Calculated properties

tetragonal BaCuSi2O6 (I4_1/acd)
functional: r2SCAN shifted to the HSE06 gap
refractive index for 589 nm light polarised normal to the c axis: 1.70
RI at 589 nm (along c): 1.65

monoclinic Bi2Cu(SeO3)4 (P2_1/c)
functional: r2SCAN shifted to the HSE06 gap
refractive index nb at 589 nm: 1.95
refractive index at 13° from [001] at a wavelength of 589 nm: 1.97
refractive index at 589 nm for light polarized at 18° to a: 1.99

monoclinic C18H10S2 (P2_1/c)
functional: r2SCAN+rVV10 shifted to the HSE06 gap
refractive index nb at 589 nm: 1.84
refractive index at 589 nm for light polarized at 24° to a: 2.20
refractive index at 56° from [001] at a wavelength of 589 nm: 2.80

tetragonal Cs2PdF5 (P4/mmm)
functional: r2SCAN shifted to the HSE06 gap
refractive index for 589 nm light polarised normal to the c axis: 1.58
RI at 589 nm (along c): 2.56

monoclinic Ag6V2O5(AsO4)2 (C2/c)
functional: r2SCAN shifted to the HSE06 gap
RI at 589 nm (along c): 2.21
refractive index at 589 nm normal to the bc plane: 2.31
refractive index nb at 589 nm: 2.34

rhombohedral Be2(BO3)Br (R-3c)
functional: r2SCAN shifted to the HSE06 gap
refractive index for 589 nm light polarised normal to the c axis: 1.64
RI at 589 nm (along c): 1.71

rhombohedral Cs2K2HgBi2 (R-3m)
functional: r2SCAN shifted to the HSE06 gap+SOC
refractive index for 589 nm light polarised normal to the c axis: 2.59
RI at 589 nm (along c): 4.28

monoclinic C12H12CoN8O2 (P2_1/c)
functional: r2SCAN+rVV10 shifted to the HSE06 gap
refractive index at 589 nm for light polarized at 14° to a: 1.64
refractive index nb at 589 nm: 1.81
refractive index at 33° from [001] at a wavelength of 589 nm: 2.10

monoclinic Sr2Mn(CO3)F5 (P2_1/c)
functional: r2SCAN+U shifted to the HSE06 gap
refractive index nb at 589 nm: 1.51
refractive index at 32° from [001] at a wavelength of 589 nm: 1.58
refractive index at 589 nm for light polarized at 49° to a: 1.70

rhombohedral Cs4CeY3Se8 (R-3m)
functional: r2SCAN+rVV10 shifted to the HSE06 gap
refractive index for 589 nm light polarised normal to the c axis: 2.18
RI at 589 nm (along c): 2.12

triclinic C8H14S4 (P-1)
functional: r2SCAN+rVV10 shifted to the HSE06 gap
refractive index at 589 nm in a direction 17° from the b axis: 1.79
refractive index at 589 nm for light polarized at 48° to a: 1.83
refractive index at 27° from [001] at a wavelength of 589 nm: 1.89

francisite-type BiCu3O2(SeO3)2Br
functional: r2SCAN+rVV10 shifted to the HSE06 gap
real part of the refractive index for E ∥ a at 589 nm: 2.16
refractive index nb at 589 nm: 2.15
RI at 589 nm (along c): 2.06

triclinic CrVO3 (P1)
functional: r2SCAN+U shifted to the HSE06 gap
refractive index at 13° from [001] at a wavelength of 589 nm: 2.48
refractive index at 589 nm in a direction 44° from the b axis: 2.51
refractive index at 589 nm for light polarized at 7° to a: 2.69

monoclinic CH2ClHgN5 (P2_1/c)
functional: r2SCAN+rVV10 shifted to the HSE06 gap
refractive index nb at 589 nm: 1.81
refractive index at 4° from [001] at a wavelength of 589 nm: 1.99
n(589 nm) nearly ⊥ bc: 2.04

NaMo6Cl13 (P-1)
functional: r2SCAN+U+rVV10 shifted to the HSE06 gap
refractive index at 29° from [001] at a wavelength of 589 nm: 2.51
refractive index at 589 nm in a direction 10° from the b axis: 2.52
refractive index at 589 nm for light polarized at 48° to a: 2.55

monoclinic Bi2GeO5 (Cm)
functional: r2SCAN shifted to the HSE06 gap+SOC
refractive index at 55° from [001] at a wavelength of 589 nm: 2.09
refractive index at 589 nm for light polarized at 14° to a: 2.29
refractive index nb at 589 nm: 2.34